Simulation summary

1. TlCoCl3 in P63/mmc, spins up-down-up-down: AM05 largest spin moment on one atom 2.275 μB, energy relative to the parallel start 120.0 meV per Co atom
2. CoPt3Al12 in P4/mmm, -2.25% biaxial strain in the (001) plane: PBEsol+DMFT largest lasting moment of a d shell in the paramagnet 0.153 μB, largest instantaneous moment of a d shell 1.364 μB, mass enhancement of the quasiparticles 1.060